We ran r2SCAN meta-GGA on Pt4Cu (I4/m) and found that its N(E$_F$) including spin-orbit coupling is 1.18 per eV per atom and its SOC-corrected cohesive energy is 4.98 eV atom⁻¹.

When NiIrAs (P4/nmm) is calculated with r2SCAN meta-GGA, the N(E$_F$) including spin-orbit coupling is 0.12 per eV per atom.

We ran r2SCAN meta-GGA on Cu$_8$In$_3$Sn (R3m, #160) and found that its N(E$_F$) including spin-orbit coupling is 0.19 per eV per atom.

When NiSn$_2$ (Fm$\bar{3}$m, #225) is calculated with r2SCAN meta-GGA, the N(E$_F$) including spin-orbit coupling is 0.37 per eV per atom.

When RhBiAs (P21/c) is calculated with r2SCAN meta-GGA, the N(E$_F$) including spin-orbit coupling is 0.06 per eV per atom.

We ran r2SCAN meta-GGA on Hf$_2$Ni$_3$Cu$_2$ (C2/m, #12) and found that its N(E$_F$) including spin-orbit coupling is 0.70 per eV per atom and its SOC-corrected cohesive energy is 5.10 eV atom⁻¹.

When Pt$_7$Sn$_3$ (C2/m, #12) is calculated with r2SCAN meta-GGA, the N(E$_F$) including spin-orbit coupling is 0.26 per eV per atom.

When LaCeRu$_2$Sn$_2$ (Cm, #8) is calculated with r2SCAN meta-GGA, the N(E$_F$) including spin-orbit coupling is 0.49 per eV per atom.

We ran r2SCAN+rVV10 on SrZn2Bi2 (P-3m1) and found that its N(E$_F$) including spin-orbit coupling is 0.06 per eV per atom.

When LaAgSn (P$\bar{6}$m2, #187) is calculated with r2SCAN meta-GGA, the N(E$_F$) including spin-orbit coupling is 0.70 per eV per atom.

We ran r2SCAN meta-GGA on NbMnIrAl (F-43m) and found that its N(E$_F$) including spin-orbit coupling is 0.02 per eV per atom and its SOC-corrected cohesive energy is 5.43 eV atom⁻¹.

When TlCu$_2$InS$_4$ (I$\bar{4}$, #82) is calculated with r2SCAN meta-GGA, the N(E$_F$) including spin-orbit coupling is 0.00 per eV per atom.

We ran r2SCAN meta-GGA on La$_6$RhIr$_2$N (R3, #146) and found that its N(E$_F$) including spin-orbit coupling is 0.39 per eV per atom and its SOC-corrected cohesive energy is 5.36 eV atom⁻¹.

We ran r2SCAN meta-GGA on Sr8PdPtAu2 (P2/m) and found that its N(E$_F$) including spin-orbit coupling is 0.52 per eV per atom.

We ran r2SCAN meta-GGA on Pd$_7$Au$_3$Zn$_2$ (Fmmm, #69) and found that its N(E$_F$) including spin-orbit coupling is 0.56 per eV per atom.

We ran r2SCAN meta-GGA on NpIr2P2 (P4/nmm) and found that its N(E$_F$) including spin-orbit coupling is 0.38 per eV per atom.